First-principles data

PdNiCu3 [C2/c] was studied in r²SCAN, where its mean atomic volume equals 12 Å³ per atom.
Within LDA, Rb4HfSe4 [I-42m, No. 121] (+1.5% biaxial strain parallel to (001)) is found to have a calculated E_g of 1.9 eV.
Sc8AsPBi6 [Immm, No. 71] was studied in BEEF-vdW, where its D(E) averaged from about 0.4 eV below to about 0.4 eV above E_F equals 0.305 states/eV per atom.
Within PBEsol, TiScBr6 [R-3, No. 148] (remark: without LO-TO splitting) is found to have a highest-frequency Γ mode without LO–TO splitting of 256 cm⁻¹.